Q: What does LAK on r²SCAN geometries give for an In atom (bonded to 6 O; 3.97 Å from the defect) at interstitial H (charge -1; as a hydroxyl; nearest metals Ga at 2.2 Å, Ga at 2.3 Å, Ga at 2.3 Å, Ga at 2.6 Å and Ga at 2.7 Å) in amorphous oxide of In and Ga in the atomic ratio 1:5 (remark: such values missed their lab check, which had only other elements; a learned potential made the glass; metals trap two of the electrons, and in HSE06 such forms are almost never as stable as charge +1; includes a lasting rearrangement of the glass)?
A: The ¹¹⁵In nuclear quadrupole coupling constant (C_Q) is 171 MHz.

Q: What does r2SCAN give for an In atom (bonded to 5 O and 1 H; to 6 O without the defect; 2.08 Å from the defect) at an O vacancy holding two H (charge +2; as one H on metal and a hydroxyl; the missing O was bonded to 2 In, 1 Ga and 1 Zn; nearest metals In at 2.2 Å, Zn at 2.2 Å, In at 2.3 Å, Ga at 2.3 Å and In at 3.4 Å) in amorphous In-Ga-Zn oxide (In:Ga:Zn = 5:1:3) (remark: such values missed their lab check, which had only other elements; a learned potential made the glass)?
A: The ¹¹⁵In nuclear quadrupole coupling constant (C_Q) is 226 MHz and the asymmetry parameter of the nuclear quadrupole interaction is 0.69.